According to HSE06, a V_{Si}[0] center (next to 2 Ge and 2 Si) in ordered Si0.5Ge0.5 [#146] (32-atom cell) has a calculated gap between filled and empty levels of 0.000 eV.

According to LDA, a Cu_{i}[0] center in CsKZn2As2 [#164] (24-atom cell) has a calculated gap between filled and empty levels of 0.000 eV.

At the DD-RSH-CAM level, a Re_{Mn} center in K2MnH6 [#225] (1 in 4) shows a calculated gap between filled and empty levels of 3.097 eV, a net spin moment of the cell of 10 μB and a largest spin moment on one atom of 3.068 μB.

At the B1WC level, a Na_{Ga} center in InGaZnO4 [#160] (1 in 4) shows a calculated gap between filled and empty levels of 0.000 eV, a net spin moment of the cell of 2 μB and a largest spin moment on one atom of 0.243 μB.

At the LDA level, a V_{Te}[0] center (site 2 of 4) in Pb2SnSeTe2 [#1] (24-atom cell) shows a calculated gap between filled and empty levels of 0.000 eV.

According to PBEsol, a neutral Te vacancy (site 1 of 6) in Hg7SeTe6 [Cm] (42-atom cell) has a calculated gap between filled and empty levels of 0.000 eV.

At the vdW-DF3-opt2 level, an As_{S} center (site 2 of 4) in SnW2MoS8 [#187] (1 in 24) shows a calculated gap between filled and empty levels of 0.000 eV.

According to optB88-vdW, a Sn_{In} center in LaPd6In [#123] (1 in 4) has a calculated gap between filled and empty levels of 0.000 eV.

According to optB88-vdW, an As_{Se} center (site 2 of 7) in Hf2Zr2SSe7 [#156] (1 in 28) has a calculated gap between filled and empty levels of 0.000 eV.

According to HSE06, KNaAl2Ge2 [P4mm] has a calculated gap between filled and empty levels of 0.000 eV.

According to r2SCAN, Bi substituting for Po (6-fold site) in RaPo3 [P4/mbm] (1 in 24) has a calculated gap between filled and empty levels of 0.000 eV.

At the r2SCAN level, a Pb_{In} center (site 6 of 6) in In6P2AsSb3 [#25] (1 in 12) shows a calculated gap between filled and empty levels of 0.000 eV.

At the rMS-RPBEl level, ordered InAs0.75Sb0.25 [#121] shows a calculated gap between filled and empty levels of 0.000 eV.

At the HSE12 level, an Al_{As}[0] center (next to 1 Al and 3 B) in GaAl2BAs4 [#160] (32-atom cell) (remark: doubtful: the moment doesn't fit the electron count, so bands are partly filled on this k-mesh) shows a calculated gap between filled and empty levels of 0.000 eV, a net spin moment of the cell of 1 μB and a largest spin moment on one atom of 0.133 μB.

According to HSE12, a V_{Sc}[0] center in a sheet of ScSeCl (36-atom cell) has a calculated gap between filled and empty levels of 1.280 eV, a net spin moment of the cell of 1 μB and a largest spin moment on one atom of 0.453 μB.

According to r2SCAN, an As_{Se} center in a sheet of TiSe2 (1 in 24) has a calculated gap between filled and empty levels of 0.000 eV.